According to optB88-vdW, zinc substituting for gallium (ZnGa) in BaGa₂Ir (P6₃/mmc) (site fraction 1/16) has a density of states within about 0.4 eV of the Fermi level of 0.698 states/eV per atom.